Task: estimate the r²SCAN result for an O atom (bonded to 1 In and 2 Zn; 2.23 Å from the defect) at an O vacancy holding one H (charge -1; as H on metal; the missing O was bonded to 1 Ga and 3 Zn; nearest metals Ga at 1.7 Å, Zn at 1.8 Å, Zn at 2.1 Å, Ga at 3.7 Å and In at 3.7 Å) in low-density amorphous structure of InGaZnO4 at 4.75 grams per cubic centimetre (remark: not checked against measurements; a learned potential made the glass; it may ionize in a larger cell; metals trap two of the electrons, and in HSE06 such forms are almost never as stable as charge +1; without the cell's charged background, about 0.2 eV higher per unit of positive charge; with the core hole its sign may differ).
Answer: O 1s binding energy shift without final-state effects, relative to the O average in the defect-free film -0.02 eV and O 1s BE shift (initial state only, same atom, defective minus pristine) -0.03 eV

Task: estimate the r²SCAN result for an O atom (bonded to 4 Zn; 2.95 Å from the defect) at an O vacancy holding one H (charge -1; as H on metal; the missing O was bonded to 2 In and 2 Zn; nearest metals In at 1.6 Å, In at 1.9 Å, In at 2.5 Å, Zn at 2.5 Å and Zn at 2.8 Å) in amorphous In-Ga-Zn-O (In:Ga:Zn = 5:1:6) (remark: not checked against measurements; a learned potential made the glass; it may ionize in a larger cell; metals trap two of the electrons, and in HSE06 such forms are almost never as stable as charge +1; includes a lasting rearrangement of the glass; without the cell's charged background, about 0.2 eV higher per unit of positive charge; with the core hole its sign may differ).
Answer: O 1s binding energy shift without final-state effects, relative to the O average in the defect-free film -0.09 eV and O 1s BE shift (initial state only, same atom, defective minus pristine) 0.01 eV

Q: What does r²SCAN give for an O atom (bonded to 3 Ga; 3.12 Å from the defect) at an O vacancy (charge 0; the missing O was bonded to 2 Ga; nearest metals Ga at 1.3 Å, Ga at 1.6 Å, Ga at 3.0 Å, Ga at 3.5 Å and Ga at 3.7 Å) in amorphous Ga2O3 (a-Ga2O3) (remark: not checked against measurements; a learned potential made the glass; includes a lasting rearrangement of the glass; with the core hole its sign may differ)?
A: The O 1s binding energy shift without final-state effects, relative to the O average in the defect-free film is 0.32 eV and the O 1s BE shift (initial state only, same atom, defective minus pristine) is 0.02 eV.

Task: estimate the r²SCAN result for an O atom (bonded to 1 In and 2 Ga; 3.14 Å from the defect) at interstitial H (charge +1; as a hydroxyl; nearest metals Zn at 2.4 Å, In at 2.4 Å, Zn at 2.6 Å, Ga at 2.7 Å and Zn at 2.9 Å) in amorphous In-Ga-Zn-O (In:Ga:Zn = 2:2:1) (remark: not checked against measurements; a learned potential made the glass; without the cell's charged background, about 0.2 eV higher per unit of positive charge; with the core hole its sign may differ).
Answer: O 1s binding energy shift without final-state effects, relative to the O average in the defect-free film 0.39 eV and O 1s BE shift (initial state only, same atom, defective minus pristine) 0.17 eV